First-principles data

Within DFT (r2SCAN), the (10-11) Ta2MgSrBa2O9 surface (P63/mmc) (remark: may be polar) is found to have a surface energy σ of 1.16 J/m^2.